Simulation summary

[HSE03] MoAsF (R3m), sheet, 2 layers: calculated E_gap = 1.29 eV